DFT results

At the DFT-HSE06 level, a (11-20) film of Sr2NF (about 8 Å thick ({110} on the underlying cubic axes), with Br for the outermost F) shows a calculated smallest direct gap of 1.562 eV. According to optB88-vdW, a NiCoFe(100) slab (space group Imm2, no. 44) (6.0 Å thin film) has a density of states within about 0.2 eV of the Fermi level of 1.126 states/eV per atom, a spin polarisation near the Fermi level of -53.95 % and a largest spin moment on one atom of 2.779 μB. At the MACE-MPA-0 (machine-learned potential) level, a two-dimensional crystal of MnP₂SnSeS₅ (remark: doubtful: the cell and its end members may not have kept one structure) shows an energy of mixing from MnP2SnS6 and MnP2SnSe6 as such sheets of -0.048 meV/atom. According to DFT-PBE, a delta2-MoN(10-10) slab (5.0 Å thin film) (remark: doubtful: it includes the strain energy of another functional's geometry) has a surface energy of 0.59 J/m². At the optB88-vdW level, an orthorhombic Mo₂C(001) slab (10.4 Å thin film) shows a work function of 4.02 eV. Experiment gives Mo2C (phase not stated) a work function of 4.74 eV. At the r²SCAN+rVV10 level, the neutral W vacancy (V_W) in hP12-WB₂ (48-atom host supercell, B-rich regime) (remark: doubtful: it includes the strain energy of another functional's geometry) shows a formation energy of 1.20 eV. At the DFT-PBEsol level, a NiAs-type CrSb(11-20) slab (7.9 Å thin film) shows a net magnetic moment of 1.44 μB per atom. According to PBE+D3(BJ), a neutral Li interstitial in Al4SbPAs2 (space group Pm) (32-atom cell, from the pure elements) (remark: doubtful: it includes the strain energy of another functional's geometry) has a formation energy of 0.21 eV. According to DFT-r2SCAN, a CuAgS(010) slab (space group Cmcm, no. 63) (13.4 Å thin film) has an electron affinity of 4.39 eV. According to DFT-PBE, an AlV₂C MAX phase(10-10) slab (space group P6₃/mmc, no. 194) (10.1 Å thin film) has a work function of 3.88 eV. At the MS2 level, the neutral Co vacancy (V_Co) (next to 8 Co and 4 Ti) in Co₆TaTi (space group P4/mmm, no. 123) (32-atom supercell, referenced to the pure elements) (remark: doubtful: it includes the strain energy of another functional's geometry) shows a formation energy of 2.81 eV. At the MACE-MPA-0 (machine-learned potential) level, Ta₂TiSi₆ (space group C222, no. 21) shows a volume of 14.3 Å³ per atom. According to PET-MAD-S 1.6+D3(BJ) (machine-learned potential), the neutral Zn vacancy (V_Zn) (site 6 of 6) in Zn₆S₅Se (space group P3m1, no. 156) (36-atom supercell, referenced to the pure elements) has a formation energy of 4.68 eV. At the DFT-PBE level, PtBaSb (space group P-6m2, no. 187) shows a density of states within about 0.2 eV of the Fermi level of 0.647 states/eV per atom. At the PET-OMAD-S (machine-learned potential) level, a neutral As-on-Ge antisite in ZnGeAs2 (space group R3m) (28-atom cell, from the pure elements) shows a formation energy of 0.76 eV. At the DFT-PBEsol level, a L10 CuAu(110) slab (space group P4/mmm, no. 123) (12.0 Å thin film) shows a density of states within about 0.2 eV of the Fermi level of 0.316 states/eV per atom.